First-principles data

Q: What does DFT-PBEsol give for α-WB (space group I41/amd)?
A: The formation enthalpy is -0.4 eV per atom.
When it is measured, the formation enthalpy is -63 kJ/mol (α, tetragonal Bg α-MoB-type, 298 K).

Task: estimate the r²SCAN+rVV10 result for KNaCdTe2 (space group P3m1, trigonal).
Answer: cell volume per atom 34 Å3/atom

Q: What does DFT (r2SCAN) give for the (100) surface of LiLuF4 (space group I41/a)?
A: The specific surface energy is 0.7 J/m².

Q: What does DFT (r2SCAN) give for LiCa3SbO6 (space group R-3c, rhombohedral)?
A: The formation enthalpy is -2.7 eV per atom.

Task: estimate the DFT (r2SCAN) result for CsSc2Zr14Ga4Si10Sb2 (space group Cmmm, orthorhombic).
Answer: calculated electronic band gap 0.0 eV

Task: estimate the DFT (r2SCAN) result for Ca4Pd16Al4B (space group P4/mmm) (no spin).
Answer: formation enthalpy -0.8 eV per atom

Q: What does r²SCAN+rVV10 give for Sr2ZnIrO6 (space group I4/m, tetragonal)?
A: The mass per unit volume is 7.19 g/cm³, the ΔE vs. competing phases is -35 meV per atom and the E_coh per atom is 5.09 eV per atom.

Task: estimate the the study of adsorption in HSE06 (starting from r²SCAN's structures) result for the ordered Hf0.75Zr0.25O2 (001) surface (space group I-42m, tetragonal) (remark: on one of two sides that nearly tie).
Answer: E_ads(F) from HSE06 1.40 eV

Q: What does DFT (r2SCAN) give for the ZnHfO3 (0001) surface (space group R-3, rhombohedral)?
A: The specific surface energy is 0.6 J/m².

Task: estimate the DFT (r2SCAN) result for RbHf4N5 (space group R3m, rhombohedral).
Answer: elongation of the equilibrium crystal habit 1, area fraction of the dominant facet family in the Wulff shape 70 % and Wulff shape sphericity Ψ 0.63

Q: What does hybrid DFT (HSE06) give for ordered ZnIBr0.5Cl0.5 (space group Cmc21, orthorhombic)?
A: The calculated electronic band gap is 3.2 eV.

Task: estimate the r²SCAN+rVV10 result for CaTe (space group P63/mmc, hexagonal).
Answer: modulus of elasticity in shear 26 GPa and Young's modulus E 65 GPa